Calculated properties

Ba1 S3 Sn1 [Pnma] by r2SCAN+rVV10 → bulk elastic modulus 56 GPa
Al4 Co2 Mn1 [R-3m] by r²SCAN → modulus of rigidity 92 GPa, tensile modulus 227 GPa
Mg2SnGeP4 [I-4], Fe on Sn's site by the study of a defect (r2SCAN, along one configuration coordinate) → full width at half height of the defect luminescence band at 300 K 0.26 eV, Huang-Rhys factor of the defect 6.2
LaRhGe3 [I4mm], (110) surface by GGA-PBEsol → work function φ 3.99 eV
Cu1 Pd1 Y1 [Cmcm], (130) surface plane by the study of adsorption in HSE06+D4 (starting from r2SCAN's structures) → carbon adsorption energy E_ads at the HSE06-D4 level 2.96 eV, E_ads of CH₃ (HSE06+D4) 0.38 eV, HSE06+D4 adsorption energy difference ΔE_C* − ΔE_CH₃* 2.58 eV
Fe1 Ga4 [Im-3m], (211) surface plane by r²SCAN → E_surf 1.10 J/m2
C2 Er2 Te1 [C2/m] by r2SCAN+rVV10 → density 8.51 g/cm³, energy relative to competing phases -28 meV atom⁻¹, N(E_F) 0.34 per eV per atom
Sb3 Sc4 Te1 [P6₃/mmc] by r2SCAN+rVV10 → volume per atom 25.2 Å3/atom